{"compound": "V6MnGa", "space_group": "Pm-3", "system": "(100) surface", "method": "BEEF-vdW, on RPBE's structures", "E_ads of CO (BEEF-vdW) [eV]": -2.47}
{"compound": "intermetallic Nb₂W₃", "space_group": "I4/mmm", "system": "(110) surface plane", "method": "BEEF-vdW, on RPBE's structures", "E_ads of CO (BEEF-vdW) [eV]": -2.01}
{"compound": "intermetallic Ti₅Ni₂Zn₄", "space_group": "I4/mmm", "system": "(001) surface plane, slab: large", "method": "BEEF-vdW, on RPBE's structures", "E_ads of CO (BEEF-vdW) [eV]": -0.45}
{"compound": "V5CAs3", "space_group": "P63/mcm", "system": "(0001) surface", "method": "BEEF-vdW, on RPBE's structures", "E_ads of CO (BEEF-vdW) [eV]": -1.15}
{"compound": "Zr₄BN₂", "space_group": "Cmcm", "system": "(023) surface plane", "method": "BEEF-vdW, on RPBE's structures", "E_ads of CO (BEEF-vdW) [eV]": -3.41}